EuAu$_{2}$Ge$_{2}$(100) surface in I4/mmm, No. 139, 8.8 Å film; hybrid DFT (HSE06) (remark: doubtful: it includes the strain energy of another functional's geometry); surface formation energy: 0.84 J m⁻²
ScNi$_{2}$Zn in P4/mmm, No. 123; AM05; electronic density of states near the Fermi level (within about 0.4 eV): 0.457 states/eV per atom
Hf$_{3}$ZrCN$_{2}$ in R3m, No. 160, point defect P$_{\mathrm{N}}$ (next to 6 Hf), 1 in 8; MS-PBEl; electronic density of states near the Fermi level (within about 0.4 eV): 0.457 states/eV per atom
Mn$_{2}$GeI$_{6}$ in P$\bar{3}$1m, No. 162, neutral point defect Cu$_{\mathrm{i}}$, 27-atom cell; r2SCAN+rVV10 (remark: not the ground state); total spin magnetic moment of the cell: 29 μ_B; maximum atom-resolved spin moment: 4.611 μ_B
In$_{4}$AlP$_{2}$As$_{3}$ in Cm, No. 8; hybrid DFT (HSE06); computed band-gap energy: 1.10 eV
AuCrTe2 in R-3m, (11-20) surface, 5.9 Å film; r2SCAN+rVV10; net spin moment: 0.75 μB per atom
Ba$_{4}$Mg$_{3}$Ag in P4/mmm, No. 123; DFT (r2SCAN); unit-cell edge length a: 4.239 angstrom; unit cell dimension c: 17.73 angstrom
Cd$_{3}$Zn$_{2}$Te$_{4}$Se in Cm, No. 8; r2SCAN+D3(BJ)-ATM; computed band-gap energy: 1.19 eV
PtPd$_{2}$Au in C2/m, No. 12; vdW-DF2; computed band-gap energy: 0.00 eV
Mn2Ga5, (100) film, about 9 Å thick; hybrid DFT (HSE06); net spin moment: 0.93 μB per atom
TiTa$_{2}$(110) surface in I4/mmm, No. 139, 13.9 Å film; DFT (r2SCAN); average nearest-neighbour interatomic distance: 2.748 angstrom; vertical distance between the film's topmost and bottommost nuclei: 11.54 angstrom; minimum interatomic distance: 2.705 angstrom
YInSe$_{2}$ in R3m, No. 160; DFT (PBEsol); unit-cell edge length a: 4.044 angstrom; unit cell dimension c: 23.17 angstrom; crystallographic density D$_{x}$: 5.490 g/cm³; average nearest-neighbour interatomic distance: 2.933 angstrom; average nearest-neighbor distance around Se (CN = 3): 2.845 angstrom